- Y3InO6 [Ia-3], (111) surface: r²SCAN ionization potential (IP) 5.8 eV